Computed values

formula & space group & method & result \\
\hline
LaPd2Sn2 & C2/m & r²SCAN & average QTAIM charge of La 1.61 e; average QTAIM charge of Pd -0.81 e; average QTAIM charge of Sn 0.00 e \\
BaSrAgBi & F-43m & r²SCAN shifted to the HSE06 gap+SOC & refractive index extrapolated to infinite wavelength 5.82; clamped-ion dielectric permittivity ε(∞) 33.9; RI at 589 nm 3.50; absorption threshold for vertical transitions at α = 1 μm⁻¹ 0.59 eV; computed onset energy in excess of the band gap E_g 0.43 eV; absorption threshold for vertical transitions at α = 10 μm⁻¹ 0.60 eV \\
NaV5S8 & Cm & r²SCAN & average volume per atom 17.9 Å³ per atom \\
WBr3Cl & P-1, No. 2 & r²SCAN+U+rVV10 & electric field gradient (EFG) V_zz at tungsten nuclei 26.7 ×10²¹ V/m²; EFG asymmetry parameter η at the W site 0.53; electric field gradient (EFG) V_zz at chlorine nuclei -14.0 ×10²¹ V/m²; EFG asymmetry parameter η at the Cl site 0.56; magnitude of e²qQ/h at the Cl site 27.7 MHz; max. NQR freq. (Cl) 14.5 MHz \\
LiMn3Br8 & R-3m, No. 166 & r²SCAN+U+rVV10 & heat of formation -1.21 eV/atom \\
Ba3Fe10SnO20 & C2/m & r²SCAN+U shifted to the HSE06 gap & absorption threshold for vertical transitions at α = 1 μm⁻¹ 3.95 eV; computed onset energy in excess of the band gap E_g 0.15 eV; absorption threshold for vertical transitions at α = 10 μm⁻¹ 4.29 eV; absorption coefficient at 589 nm from direct transitions 0.00 per μm; maximum theoretical PV efficiency for a 0.5-micrometer-thick absorber (direct absorption only) 0.1 % \\
LiLaBi & P63/mmc & r²SCAN+rVV10 & intensity reflection coefficient at 450 nm 39 %; intensity reflection coefficient at 550 nm 44 %; intensity reflection coefficient at 633 nm 35 %; intensity reflection coefficient at 650 nm 33 % \\
CsCl-type ScCu & - & r²SCAN & CIELAB lightness L* 68; CIELAB a* 7; color parameter b* 13; CIELAB chroma C* 14 \\
Li4Fe3Sn2V3O16 & P1, No. 1 & r²SCAN+U & average QTAIM charge of Li 0.90 e; average QTAIM charge of Fe 1.91 e; average QTAIM charge of Sn 2.56 e; average QTAIM charge of V 2.12 e; average QTAIM charge of O -1.30 e \\
Ca3Ag2Zn2Sb4 & P-3m1, No. 164 & r²SCAN+rVV10 & Im ε_inter at ħω = 3 eV 24; Im ε_inter at ħω = 5 eV 8.2 \\
Sr5Pd3 & I4/mcm, No. 140 & r²SCAN & 400–700 nm absorption cross section per volume of a sphere in water in the small-particle limit 31 μm²/μm³; 700–1350 nm absorption cross section per volume of a sphere in water in the small-particle limit 8.0 μm²/μm³ \\
Zn2(O2)F4 & C2/m, No. 12 & r²SCAN+rVV10 & zinc 3d occupation number per atom 10; zinc 3d band centre (filled states only, valence band top at zero) -4.63 eV; oxygen 2p occupation number per atom 3.7; oxygen 2p band centre (filled states only, valence band top at zero) -4.69 eV; fluorine 2p occupation number per atom 5.8; fluorine 2p band centre (filled states only, valence band top at zero) -4.36 eV \\